Simulation summary

formula, space group, theory, remark, mixing enthalpy with respect to R-3c LaAlO3 and R-3c LaInO3 [meV per atom]
La2AlInO6, R-3, HSE06, doubtful: it includes the strain energy of another functional's geometry, 26.35